compound; symmetry; case; theory; remark; result
ferroelectric LiNbO3; R3c; Cu on Nb's site, with the pure elements as reservoirs; hybrid DFT (HSE06); "a hybrid suits this metal reservoir poorly; not checked against measurements"; defect formation energy at the valence band maximum (q = -4) 21.65 eV
Al4Sb3As; P-43m; K on Al's site, an ordered alloy, in the growth that favours it most, with chemical potentials relative to the elements of -1.21 eV for K and -0.43 eV for Al; r2SCAN+rVV10 with HSE06 band edges; "not converged with the cell's size; the defect may not keep this charge in a larger cell; not checked against measurements"; defect formation energy at the valence band maximum (q = +3) 3.85 eV